DFT results

With r2SCAN+rVV10, we obtain for the neutral O(i) defect in Cs2Li2HfSe4 (C222, #21) (36-site supercell, all Δμ = 0 relative to the elemental phases) (remark: doubtful: it includes the strain energy of another functional's geometry) a defect formation enthalpy ΔH_f of -1.5 eV.
With AM05, we obtain for the neutral V(La) defect (site 5 of 5) in MgLa14Bi (P4/mmm, #123) (32-site supercell, all Δμ = 0 relative to the elemental phases) (remark: doubtful: it includes the strain energy of another functional's geometry) a defect formation enthalpy ΔH_f of 1.7 eV.
With r2SCAN+rVV10, we obtain for the neutral V(F) defect (site 1 of 2) in Li2MgCoF6 (R3, #146) (40-site supercell, all Δμ = 0 relative to the elemental phases) a defect formation enthalpy ΔH_f of 6.3 eV.
With r²SCAN, we obtain for the neutral V(Zn) defect in ScZn2 (P6/mmm, #191) (Sc-rich case, periodic cell with 36 atoms) a defect formation enthalpy ΔH_f of 1.2 eV.